Within HSE06 ΔSCF on r2SCAN geometries, a vacancy of S in zinc-blende ZnS in F-43m (charge 0, atom: S with 4 Zn at 2.26 to 2.36 Å, 3.8 Å from the defect) (remark: such values missed their lab check, which had only other elements) is found to have a binding-energy shift of the S 2p photoemission peak from its position in the defect-free material of 0.21 eV.
Within PBEsol ΔSCF on r2SCAN geometries, the complex formed by a magnesium-for-indium substitution and a sulfur-for-phosphorus substitution in ZB InP (charge 0, atom: S with 1 Mg at 2.53 Å and 3 In at 2.62 Å, part of the defect) (remark: such values missed their lab check, which had only other elements; one k-point can split like atoms by about 0.3 eV) is found to have a S 2p core-level shift with respect to S_P in the +1 charge state of -0.31 eV.
The complex formed by a sulfur-for-oxygen substitution and a silicon-for-hafnium substitution in m-HfO$_2$ (charge 0, on the O site with 4 Hf at 2.14 to 2.25 Å, atom: S with 1 Si at 2.20 Å, 3 Hf at 2.50 to 2.61 Å and 4 O at 2.66 to 2.84 Å, part of the defect) was studied in HSE06 ΔSCF on r2SCAN geometries (remark: such values missed their lab check, which had only other elements), where its S 2p core-level shift with respect to S_O in the 0 charge state equals 0.64 eV.